DFT results

## Mg2ZnSb2 [P3m1]
r2SCAN results
formation energy: -0.34 eV/atom

## GeTeSe [I212121]
HSE06 results
theoretical band gap: 1.27 eV

## rhombohedral BiAlO3
r²SCAN, for one domain at 0 K results
size of the longitudinal piezoelectric coefficient d along c: 17.7 pC/N

## BeSnP2 [I-42d], temperature: 300
Boltzmann equation in PET-MAD, on a structure that the potential relaxed and DFT didn't results
share of the lattice thermal conductivity that is tunnelling between modes at 300 K by the Boltzmann equation in a learned potential: 0.32 %
share of the heat-carrying phonons' scattering that is by four-phonon collisions at 300 K by the Boltzmann equation in a learned potential: 7.9 %
free path beyond which half of the heat is carried at 300 K by the Boltzmann equation in a learned potential: 372.8 nm
lattice thermal conductivity along a at 300 K by the Boltzmann equation in a learned potential: 33.88 W/(m K)
lattice thermal conductivity along b at 300 K by the Boltzmann equation in a learned potential: 33.88 W/(m K)
lattice thermal conductivity along c at 300 K by the Boltzmann equation in a learned potential: 30.70 W/(m K)